DFT results

With AM05, we obtain for Bi4Rh4SSe3 (R3) (remark: doubtful: it includes the strain energy of another functional's geometry) an energy of mixing ΔE_mix (reference states: RhBiSe and RhBiS, both in space group P213) of 6.602 meV per atom. Calculations on Bi2Rh2SSe (P2_1) with AM05 (remark: doubtful: it includes the strain energy of another functional's geometry) yield an energy of mixing ΔE_mix (reference states: RhBiSe and RhBiS, both in space group P213) of 8.998 meV per atom.